{"compound": "pristine cobalt (0001) substrate", "system": "surface Co atom (bonded to 9 Co, and to F of the adsorbate; 0.1 Å above the adsorbate-free surface's top heavy atom; one of 6 alike) beside intact adsorbed WF6, adsorbate coverage of 1.19 per nm²", "method": "PBEsol ΔSCF on r2SCAN+rVV10 geometries", "remark": "its lab check passed, but had no case like this; partly dissociated, with a bond stretched by over 18%; its calibration, in a metal, may not carry over; about the mean of a spin-split line", "core-level Co 2p3/2 binding energy (from the Fermi level, calibrated to one measured line) [eV]": 778.19}